First-principles data

1. trigonal zirconium disulfide (ZrS2) (P-3m1), 2D form, 1 layer: HSE06@PBE calculated Eg^dir 2.876 eV
2. orthorhombic Cd2ZnTe3 (110) surface (Cmc2_1), 8.8 Å film: HSE06@PBE calculated Eg^dir 2.499 eV
3. ordered Cd0.5Hg0.5S, film, in (11-20) orientation,, about 8 Å thick ({110} on the underlying cubic axes), with Te for the outermost S: HSE06@PBE calculated Eg^dir 1.379 eV
4. ilmenite sodium antimonate (10-11) surface (R-3), 9.0 Å film: PBE0@PBE calculated Eg^dir 4.284 eV [measured: bulk NaSbO3 (ilmenite, R-3): band gap 3.6 eV]
5. trigonal Mg3SSe2 (10-10) surface (P-3m1), 13.1 Å film: DFT-PBEsol calculated Eg^dir 0.710 eV
6. rhombohedral GaAlNAs (11-20) surface (R3m), 7.0 Å film: DFT (LDA) calculated Eg^dir 0.811 eV
7. monoclinic ordered Hf0.5Zr0.5S2 (010) surface (P2_1/c), 12.5 Å film: DFT-PBE calculated Eg^dir 0.995 eV
8. scandium nitride (ScN), film, in (001) orientation,, about 14 Å thick, with In for the outermost Sc: HSE03 (remark: doubtful: the step to a band edge, which was taken from another method's bands, may not hold here) calculated Eg^dir 1.068 eV
9. SnGeBi4Te8 (Cm), sheet, 1 layer: HSE06@PBE calculated Eg^dir 0.783 eV
10. GeSiO4 (P21), (001) surface, 7.1 Å film: HSE06@PBE calculated Eg^dir 4.786 eV
11. indium phosphide (InP), (110) surface plane, 10.5 Å film: DFT-PBE calculated Eg^dir 1.060 eV [measured: bulk InP (zinc blende, F-43m): band gap 1.34 eV (300 K)]
12. orthorhombic hafnium silicate (HfSiO4) (Cmmm), (010) surface plane, 13.0 Å film: DFT (LDA) calculated Eg^dir 1.391 eV
13. monoclinic Pb6SeS5 (C2/m): DFT-HSE06 calculated Eg^dir 0.998 eV
14. TiPtSe3Te (Pm), sheet, 1 layer: r²SCAN+rVV10 (remark: doubtful: the gap is so narrow that the bands may be crossed or inverted) calculated Eg^dir 0.453 eV
15. gamma-indium monoselenide (R3m): r²SCAN+D3(BJ) calculated Eg^dir 0.697 eV [measured: smallest direct gap 1.35 eV (rhombohedral)]
16. Ga2S3 (Imm2), (100) surface, 5.4 Å film: DFT-HSE06 calculated Eg^dir 3.092 eV [measured: bulk Ga2S3 (Cc): band gap 3.2 eV]